DFT results

crystal & case & functional & remark & diffusion barrier of the Mo vacancy along [-111] [eV] & diffusion barrier of the Mo vacancy along [1-12] [eV] \\
\hline
Mo self-diffusion along the coincidence interface of Mo(110) with N-terminated WC-type TaN(0001) & matched at 15:14 surface cells, rotated by 0.4°, TaN strained by 1.4% and -0.7% & DFT-PBEsol & the same calculation in r2SCAN missed its lab check; an idealized interface & 2.17 & 1.56 \\